{"compound": "the reaction Si3H8* + Cl* → SiH3SiH2SiH2* + HCl* on Si-terminated Mo3Si(110)", "method": "harmonic transition-state theory on rev-vdW-DF2", "remark": "this method missed its lab check on barriers", "log10 of the forward rate constant in s⁻¹ (200 °C, per site at unit coverages)": 1.7, "log10 of the forward rate constant in s⁻¹ (300 °C, per site at unit coverages)": 3.6, "log10 of the forward rate constant in s⁻¹ (400 °C, per site at unit coverages)": 5.0}
{"compound": "freestanding ZrO2 membrane with (201) faces and 7 cation layers, derived from the antipolar orthorhombic Pbca polymorph", "system": "indexed on a 10.1 × 5.3 × 5.1 Å cell, bare", "method": "r2SCAN+rVV10", "remark": "not checked against measurements", "mean bond length of O bound to 2 cations (at the surface) [Å]": 2.06, "mean Bader charge of O bound to 2 cations (at the surface) [e]": -1.33, "mean bond length of O bound to 3 cations (at the surface) [Å]": 2.14, "mean Bader charge of O bound to 3 cations (at the surface) [e]": -1.32}
{"compound": "dried amorphous SiO2 surface with strained, exposed Si and a free OH density of 1.4 nm⁻²", "system": "O atom (bonded to S) of intact adsorbed MeSO3H, coverage 0.69 per nm²", "method": "r2SCAN ΔSCF on r2SCAN+rVV10 geometries", "remark": "not checked against measurements; one small patch, and a learned potential made the glass; the surface is metastable, as it has a lower form; at best metastable, as a reacted form is lower", "core-level O 1s binding-energy shift (relative to O bonded to S in gaseous MeSO3H) [eV]": 0.51, "initial-state part of the O 1s shift (relative to O bonded to S in gaseous MeSO3H) [eV]": 1.29, "final-state (screening) part of the O 1s shift (relative to O bonded to S in gaseous MeSO3H) [eV]": -0.78}
{"compound": "clean TiSi2(001) with the C54 structure", "system": "reaction MoO2Cl2 → MoO2Cl* + Cl* at a full inhibitor layer of ethanol (bound by EtOH → C2H5O* + H*; 5.1 per nm²), less one molecule per cell,, 1.57 nm² cell, gas at 10 Pa", "method": "transition-state theory on rev-vdW-DF2//r2SCAN+rVV10", "remark": "not checked against measurements; an unconfirmed saddle; other bonds change too; the inhibitors move aside, over an unknown barrier; the slab has a lower form; with estimated vibrations", "Arrhenius activation energy of the reaction from the adsorbed state (400 °C) [eV]": 0.64, "log10 of the rate constant of the reaction from the adsorbed state in s⁻¹ (400 °C)": 8.4, "log10 of the reverse rate constant in s⁻¹ (400 °C)": 3.6, "log10 of the forward rate per site in s⁻¹, ignoring the reverse reaction (400 °C)": 4.1}
{"compound": "amorphous InGaZnO4 (cooled at 270 K/ps)", "system": "O atom (neighbours Zn at 1.95 Å (which has 3 O), Zn at 2.07 Å (4 O), In at 2.16 Å (5 O), In at 2.20 Å (5 O); 2.7 Å from the defect) at an O vacancy holding two H (charge 0; as two H on metals; the missing O was bonded to 1 In, 1 Ga and 2 Zn; nearest metals Ga at 1.8 Å, Zn at 2.0 Å, In at 2.2 Å, Zn at 2.3 Å and In at 3.6 Å)", "method": "r2SCAN", "remark": "such values missed their lab check; a learned potential made the glass", "quadrupole coupling C_Q of ¹⁷O [MHz]": 1.54, "field-gradient asymmetry η": 0.73}
{"compound": "an S vacancy near the interface of amorphous HfO2 on monolayer MoS2", "system": "1.5 Å into the monolayer MoS2 from interface 2, at a site bonded to 3 Mo", "method": "HSE06+D3(BJ)", "remark": "one site in one model; a broken-symmetry spin state; this method missed its lab check", "transition level above valence band of amorphous HfO2 (-1/-2) [eV]": 2.90, "transition level below conduction band of amorphous HfO2 (-1/-2) [eV]": 2.65}
{"compound": "bare (111)-oriented copper surface", "system": "surface Cu atom (bonded to 9 Cu, and to Si of the adsorbate; level with the adsorbate-free surface's top heavy atom; Cu-Cu 2.48 to 2.61 Å, Cu-adsorbate Si 2.27 Å; one of 2 alike) beside intact adsorbed SiCl2, coverage 1.14 per nm²", "method": "r2SCAN on r2SCAN+rVV10 geometries", "remark": "at best metastable, as a reacted form is lower", "Bader charge of Cu (ground state) [e]": -0.16, "Bader charge of Cu (with the core hole, counting its charge) [e]": 0.36}
{"compound": "HCl on W(110) with one threefold-hollow O per two surface W atoms in a (2×1) arrangement", "system": "coverage 0.88 per nm², intact", "method": "r2SCAN+rVV10", "remark": "not checked against measurements; at best metastable, as a reacted form is lower in r2SCAN+rVV10", "adsorption energy (negative if bound) [eV]": -0.35}
{"compound": "CH2CHCHCH2/Ir(211)", "system": "1.09 nm² cell", "method": "RPBE//rev-vdW-DF2", "mean adsorption energy per adsorbate (negative if bound) (0.9 per nm²) [eV]": -2.25, "mean adsorption energy per adsorbate (negative if bound) (1.8 per nm²) [eV]": -2.18, "mean adsorption energy per adsorbate (negative if bound) (2.7 per nm²) [eV]": -1.61, "mean adsorption energy per adsorbate (negative if bound) (3.7 per nm²) [eV]": -0.92}
{"compound": "Al(CH3)3Cl(a) + MoCl4(a) → Al(CH3)2Cl(a) + Mo(CH3)Cl4(a) on a Mo(321) surface", "method": "optB88-vdW//rev-vdW-DF2", "remark": "this method puts whole depositions too far uphill", "reaction energy (each species adsorbed separately) [eV]": -0.28}
{"compound": "gaseous MgCl(NH2)", "system": "name: amidochloromagnesium", "method": "ωB97X-D3(BJ)", "Mg-Cl distance [Å]": 2.183, "Mg-N distance [Å]": 1.878, "Cl-Mg-N angle [degrees]": 180}
{"compound": "indium gallium oxide (amorphous, 3 In per 1 Ga)", "system": "In atom (neighbours O at 2.17, 2.20, 2.24, 2.26, 2.27 and 2.33 Å; nearest metal Ga at 2.94 Å; 1.98 Å from the defect) at an O vacancy (charge +2; the missing O was bonded to 4 In; nearest metals In at 2.0 Å, In at 2.2 Å, In at 2.3 Å, In at 3.0 Å and Ga at 3.2 Å)", "method": "r2SCAN", "remark": "not checked against measurements; a learned potential made the glass; without the cell's charged background, about 0.2 eV higher per unit of positive charge; with the core hole its sign may differ", "initial-state In 1s binding-energy shift (relative to its element's mean in the defect-free film) [eV]": 0.92, "initial-state In 1s binding-energy shift (relative to the same atom without the defect) [eV]": 0.78}
{"compound": "gaseous In(iPr)3", "system": "name: triisopropylindium", "method": "r2SCAN-D4//ωB97X-D3(BJ)", "remark": "not checked against measurements", "vertical ionization energy [eV]": 7.36, "adiabatic ionization energy [eV]": 6.61, "adiabatic electron affinity [eV]": 0.66, "anion vertical detachment energy [eV]": 1.21}
{"compound": "clean (001) surface of monoclinic WO3", "system": "ordered monolayer of the sulfonic acid C10H5F17O3S (R-SO3H → RSO3* + H*, R = 1H,1H,2H,2H-perfluorodecyl, H* on a surface anion), 1.84 molecules per nm², 1 per cell", "method": "rev-vdW-DF2", "remark": "not checked against measurements; protons moved, so the layer isn't quite the equation's product", "reaction energy per molecule (from the uncoated surface and the gas, negative if favourable) [eV]": -1.96, "reaction energy per area (from the uncoated surface and the gas, negative if favourable) [eV/nm²]": -3.6}
{"compound": "P21/c Hf0.5Zr0.5O2 with 18.8% of the cations replaced by Eu, charge-balanced by O vacancies at 4.69% site concentration", "system": "stress-free, one quasi-random Hf13Zr13Eu6O61 cell", "method": "r2SCAN+rVV10", "mean Born effective charge of Eu [e]": 3.97, "mean Born effective charge of Hf [e]": 5.14, "mean Born effective charge of Zr [e]": 5.13, "mean Born effective charge of O [e]": -2.58}
{"compound": "a-InGaZnO (In:Ga:Zn = 3:1:2)", "system": "O atom (bonded to 3 In and 1 Zn; 3.63 Å from the defect) at an O vacancy holding one H (charge +1; as H on metal; the missing O was bonded to 1 In and 3 Zn; nearest metals Zn at 2.0 Å, In at 2.1 Å, Zn at 2.4 Å, Zn at 2.5 Å and Zn at 3.4 Å)", "method": "r2SCAN", "remark": "not checked against measurements; a learned potential made the glass; without the cell's charged background, about 0.2 eV higher per unit of positive charge; with the core hole its sign may differ", "initial-state O 1s binding-energy shift (relative to its element's mean in the defect-free film) [eV]": 0.25, "initial-state O 1s binding-energy shift (relative to the same atom without the defect) [eV]": 0.13}